Simulation summary

crystal	space group	functional	energy of formation [eV/atom]
Rb2InSbTe4	P2/m	PET-MAD-S 1.6 (machine-learned potential)	-0.71
BSiPN4	R3	optPBE-vdW	-0.87